Calculated properties

Task: estimate the transition-state theory on r²SCAN+rVV10 result for the reaction [C4H9N]H* + RuO4 → [C4H9N]ORuO2(OH)* at a full inhibitor layer of butylamine (bound by BuNH2 → C4H10N* + ½ H2; 6.1 per nm²) on pristine Cu(111) (1.48 nm² supercell, gas pressure 10 Pa) (remark: not checked against measurements; an unconfirmed saddle; the adsorbed precursor is ionized, so this holds only at about one per cell; with estimated vibrations).
Answer: Arrhenius E<sub>a</sub> of the reaction from the adsorbed state at 250 °C 1.25 eV, log10 A (s⁻¹), reaction from the adsorbed state, 250 °C 12.3 and log10 of the rate constant from the adsorbed state in s⁻¹ at 250 °C 0.3

Q: What does r²SCAN with HSE06 band edges + a polaron self-interaction correction give for interstitial Si in ceria (CeO2) (Fm-3m) (in the growth that favours it most, with chemical potentials relative to the elements of -2.89 eV for Si) (remark: a lower state may be missing; not checked against measurements)?
A: The charge-state +3 formation energy (E<sub>F</sub> at the VB maximum) is -4.07 eV.

Q: What does a collision-limit estimate on ωB97M-V//PBE0-D3(BJ) with Lindemann falloff give for the gas-phase reaction Al(Me-amd)(CH3)2 → Al(CH3)2 + Me-amd (Me-amd: N,N'-dimethylacetamidinate) (remark: not checked against measurements)?
A: The decadic logarithm of the maximum rate coefficient in s⁻¹ at 300 °C in 100 Pa of N<sub>2</sub> is -26.3.

Task: estimate the transition-state theory on optB88-vdW//r²SCAN+rVV10 result for the reaction Mo(MeCp)(CO)2(NO) → O* + C8H7MoNO2* (Mo(MeCp)(CO)2(NO) = dicarbonyl(methylcyclopentadienyl)(nitrosyl)molybdenum) at a full inhibitor layer of acetic acid (bound by AcOH → C2H3O2* + ½ H2; 7.4 per nm²) on pristine W(110) (1.48 nm² supercell, gas pressure 10 Pa) (remark: not checked against measurements; from a constrained structure, not a true saddle; the inhibitors move aside, over an unknown barrier; with estimated vibrations).
Answer: log10 of the rate constant from the adsorbed state in s⁻¹ at 250 °C -30.0

Q: What does PBE0-D3(BJ)/SMD//B3LYP-D4 give for the aqueous cleavage of the Si-Cl bond of Si(SiH3)3-Cl (a cluster model of silicon after a halogen's etch) by water (helped by HF) (3 further explicit waters, etchant at 1 mol/L, associative path) (remark: this method missed its lab check; the vibrations don't confirm a saddle)?
A: The ΔG<sub>TS1</sub> relative to the sum of the isolated reactants (Si–O bond making, T = 25 °C) is 41.1 kJ/mol.

Task: estimate the optB88-vdW//rev-vdW-DF2 result for the reaction Ti(N(CH3)2)(NH2)(Cp)* → Ti(HN(CH3)2)Cp(NH)* on N/Ti-terminated TiN(100) (remark: the same calculation in rev-vdW-DF2 missed its lab check; further bonds break past the saddle).
Answer: E<sub>a</sub> from the adsorbed reactant 1.79 eV

Q: What does B2GP-PLYP-D3(BJ)//ωB97X-D3(BJ) give for the dissociation of SiHFCl into SiFCl and H in the gas phase (remark: not checked against measurements)?
A: The BDE(0 K) is 1.88 eV.

Q: What does ωB97M-V//ωB97X-D3(BJ) give for the gas-phase dissociative electron attachment e⁻ + Zr(SiMe3)Cl3 → ZrCl3 + SiMe3⁻ (remark: not checked against measurements)?
A: The reaction threshold energy from thermochemistry at 0 K is 1.51 eV.

Q: What does LAK on r²SCAN geometries give for a Zn atom (neighbours O at 1.94, 2.00 and 2.03 Å; nearest metal Zn at 2.84 Å; 1.81 Å from the defect) with the most spin in its sphere at an O vacancy (charge +1; the missing O was bonded to 4 Zn; nearest metals Zn at 1.8 Å, Zn at 2.1 Å, Zn at 2.7 Å, Zn at 2.8 Å and Ga at 3.5 Å) in amorphous mixed oxide of indium, gallium and zinc in the atomic proportions 1:3:6 (remark: a learned potential made the glass; this form is never the stable one in HSE06)?
A: The s-projected atomic spin population (PAW sphere) is 0.083 electrons, the p component of the local spin magnetization in the PAW sphere is 0.063 electrons and the d spin density integrated over the atom's PAW sphere is -0.005 electrons.

Q: What does r²SCAN ΔSCF on r²SCAN+rVV10 geometries give for a C atom (bonded to 3 H and Pt; 5.4 Å above the adsorbate-free surface's top heavy atom) of intact adsorbed Pt(MeCp)Me3 on Ir(111), with a quarter layer of O in fcc hollows (2×2) (coverage 0.98 per nm²) (remark: not checked against measurements; a charge-transfer final state, so the main line may lie higher)?
A: The C 1s binding energy shift relative to C bonded to 3 H and Pt in gas-phase MeCpPtMe3, with the work function of the adsorbate-free surface added is 0.53 eV and the final-state (screening) part of the C 1s shift (relative to C bonded to 3 H and Pt in gaseous Pt(MeCp)Me3, after adding the adsorbate-free surface's work function) is -1.81 eV.

Task: estimate the PBEsol ΔSCF on r²SCAN+rVV10 geometries result for a Br atom (bonded to Al of the surface) of reacted SiBr4 (split into Br3HOSi (with OH from the slab, with no bond to the surface) and Br (on Al)) on a-Al<sub>2</sub>O<sub>3</sub> (7.2 OH/nm²) (coverage 0.90 × 10¹⁴ cm⁻²) (remark: not checked against measurements; one small patch, and a learned potential made the glass; the surface is metastable, as it has a lower form; other products may be lower).
Answer: Br 3d5/2 binding energy minus that of Br bonded to Si in gaseous SiBr<sub>4</sub> -2.64 eV

Q: What does scalar-relativistic r²SCAN give for an isolated neutral P–Se atom pair (lowest electronic state found, relative to the separated-atom limit) (remark: not checked against measurements)?
A: The V(r = 1.8 Å) is -2.843 eV and the V(r = 2 Å) is -3.903 eV.

Task: estimate the ωB97M-V//ωB97X-D3(BJ) result for I atom elimination from IrI4 upon gas-phase electron capture to leave the IrI3⁻ anion (remark: not checked against measurements; a ground state's spin is unsure).
Answer: reaction threshold energy from thermochemistry at 0 K -2.12 eV

Task: estimate the r²SCAN with HSE06 band edges result for H at the O position in monoclinic hafnium dioxide (P2<sub>1</sub>/c) (Wyckoff 4e, first shell of 3 Hf + 1 O, mean neighbour distance 2.19 Å, atoms exchanged with the pure elements) (remark: not checked against measurements).
Answer: defect formation energy at mid-gap 4.07 eV and stable charge state q at midgap E<sub>F</sub> 1 e

Q: What does HSE06+rVV10 on r²SCAN+rVV10 geometries give for single Li atom on free-standing ML 1H-MoSe<sub>2</sub> with one empty Se column (adatom at its adsorption site, supercell with 79 sheet atoms)?
A: The absolute HOMO level on the vacuum scale, atom side is -5.08 eV and the E<sub>LUMO</sub> vs. vacuum level on the side with the atom is -3.94 eV.

Task: estimate the r2SCAN meta-GGA result for the molecular N<sub>2</sub> interstitial defect in low-density a-InGaZnO<sub>4</sub> (4.75 g/cc) (charge state 0, molecular N<sub>2</sub>, neither N atom bonded to a metal) (remark: a learned potential made the glass).
Answer: length of the N-N bond 1.093 Å, highest local vibrational mode frequency of the defect (harmonic, frozen host) 2418 cm⁻¹ and Bader charge averaged over those N atoms -0.01 e

Q: What does a mean-field microkinetic model on RPBE//rev-vdW-DF2 (worse than guessing on published processes) give for thermal atomic layer deposition of Mo on Mo(110) using MoCl<sub>4</sub>, HI and H<sub>2</sub>, pulsed in that order (doses: 10 Pa for 2 s then 100 Pa for 10 s then 100 Pa for 10 s, with 5 s purges) (remark: this model missed its lab check; no growth of Mo; that may be false, as this functional puts deposition too far uphill)?
A: The net GPC (Mo, 100 °C) is 0.0078 atoms/nm² and the net GPC (Mo, 200 °C) is 0.14 atoms/nm².

Task: estimate the LAK on r²SCAN geometries result for a Zn atom (bonded to 5 O; 2.46 Å from the defect) at interstitial H (charge +1; as a hydroxyl; nearest metals Ga at 2.3 Å, Zn at 2.5 Å, In at 2.5 Å, Ga at 2.6 Å and Zn at 2.9 Å) in amorphous mixed oxide of indium, gallium and zinc in the atomic proportions 2:1:2 (remark: such values missed their lab check; a learned potential made the glass).
Answer: ⁶⁷Zn quadrupolar coupling constant C_Q 19.2 MHz

Q: What does r²SCAN+rVV10 with PBEsol's Born charges and ε∞ give for a superlattice of alternating (001) layers of rock-salt SrO and BaO (2 and 1 cation planes in turn, stress-free, space group I4/mmm, pseudocubic axes a ≤ b, single domain at 0 K and fixed strain) (remark: not checked against measurements)?
A: The relative permittivity perpendicular to the layers, evaluated between ±1 MV/cm is 35.1, the out-of-plane ΔP at E = 1 MV/cm is 3.02 μC/cm2 and the stored energy density at an out-of-plane field of 1 MV/cm is 1.48 J/cm³.

Task: estimate the DFT (PBEsol) result for Dy-doped, O-deficient tetragonal ZrO<sub>2</sub> (P42/nmc) with Dy on 6.25% of cation sites and compensating vacancies on 1.56% of O sites (zero external stress, random alloy modelled by one Zr<sub>30</sub>Dy<sub>2</sub>O<sub>63</sub> SQS) (remark: the same calculation in r2SCAN+rVV10 missed its lab check).
Answer: energy relative to the polar o-phase (Pca2_1) -2.6 meV per formula unit

Q: What does r²SCAN ΔSCF on r²SCAN+rVV10 geometries give for an O atom (bonded to H and C) of intact adsorbed HCOOH on dehydrated amorphous SiO<sub>2</sub> with strained, exposed Si sites and 1.4 free OH/nm² (coverage 0.69 × 10¹⁴ cm⁻²) (remark: its lab check passed, but had no case like this; one small patch, and a learned potential made the glass; the surface is metastable, as it has a lower form; at best metastable, as a reacted form is lower)?
A: The initial-state part of BE(O 1s) − BE(substrate O 1s) is 3.72 eV.

Task: estimate the r²SCAN + Kubo-Greenwood on PBEsol geometries result for randomly located osmium vacancy defects (V_Os) in AlOs (Pm-3m) (12% of Os sites, equivalent to 6.1 per 100 total lattice sites, no thermal vibrations, isotropic average) (remark: not checked against measurements; spin-orbit coupling, which is left out, would probably raise it).
Answer: residual resistivity ρ<sub>0</sub> 48.4 μΩ cm and specific residual resistivity of the defects ρ<sub>0</sub>/c 7.9 μΩ cm per % of sites

Q: What does transition-state theory on ωB97M-V//r²SCAN+rVV10 give for the reaction O-H* + HfCl4 → O-HfCl3* + HCl at a full inhibitor layer of bis(dimethylamino)dimethylsilane (bound by SiMe2(NMe2)2 + H* → SiC4H12N* + C2H7N; 2.0 per nm²), less one molecule per cell, on β-Si<sub>3</sub>N<sub>4</sub>(0001) slab carrying 6.0 OH and 6.0 NH surface groups per nm² (1.50 nm² supercell, gas pressure 10 Pa) (remark: not checked against measurements; from a constrained structure, not a true saddle; the slab has a lower form; with estimated vibrations)?
A: The Arrhenius E<sub>a</sub> of the reaction from the adsorbed state at 250 °C is 1.56 eV, the log10 of the rate constant from the adsorbed state in s⁻¹ at 250 °C is -1.9 and the log10 γ (γ = reaction probability per collision) at 250 °C is -3.1.

Task: estimate the HISS result for an O vacancy with added S near the interface of amorphous HfO2 on amorphous In2O3 (2.0 Å into the amorphous HfO2 from interface 1) (remark: one site in one model; one charge is only metastable; includes a wider rearrangement of the stack; the same calculation in HSE06 missed its lab check).
Answer: trap energy E<sub>T</sub> − E<sub>V</sub> for the +2/+1 transition, with respect to the a-In<sub>2</sub>O<sub>3</sub> valence band 4.01 eV and trap energy E<sub>T</sub> − E<sub>V</sub> for the +2/0 transition, with respect to the a-In<sub>2</sub>O<sub>3</sub> valence band 3.04 eV